At the GGA-PBE level, In2AlGaN4 in Pm shows a computed largest gap near EF of 0.665 eV and a computed energy of the lowest unoccupied state relative to the highest occupied state of 0.665 eV.
At the HSE06@PBE level, H5As3O10 in P-1 shows a computed largest gap near EF of 5.454 eV and a computed energy of the lowest unoccupied state relative to the highest occupied state of 5.454 eV.
According to GGA-PBE, YSc3In2N6 in Pmm2 has a computed largest gap near EF of 1.091 eV and a computed energy of the lowest unoccupied state relative to the highest occupied state of 1.091 eV.
At the HSE level, F incorporated on the O sublattice (FO) (site 2 of 6) in La₃YO₆ in P3m1, trigonal (5.56% F doping) (remark: doubtful: the moment doesn't fit the electron count, so bands are partly filled on this k-mesh) shows a computed largest gap near EF of 5.047 eV, a computed energy of the lowest unoccupied state relative to the highest occupied state of 0.000 eV, a net spin magnetisation per cell of 0.500 μB and a largest on-site spin moment of 0.034 μB.